- bare TiN(100) surface, Mo(CO)6 adsorbed on a full inhibitor layer of 2,2,6,6-tetramethyl-3,5-heptanedione (enol) (bound by Hthd → C11H19O2* + ½ H2; 1.7 per nm²), 1.78 nm² cell, gas at 10 Pa: transition-state theory on optB88-vdW//r2SCAN+rVV10 (remark: not checked against measurements; its electronic state is in doubt; with estimated vibrations) log10 of the equilibrium fractional coverage by the intact molecule, ignoring reactions (250 °C) -7.1
- amorphous HfO<sub>2</sub> carrying chemisorbed O-Ru(C<sub>6</sub>H<sub>6</sub>)(chd·H)* (from Ru(C<sub>6</sub>H<sub>6</sub>)(chd) + O-H*, H added to chd), 6.7 OH per nm², H2 adsorbed, 1.19 nm² cell: rev-vdW-DF2//r2SCAN+rVV10 (remark: not checked against measurements; one patch of a glass that a learned potential made) molecular adsorption energy (negative if bound) -0.13 eV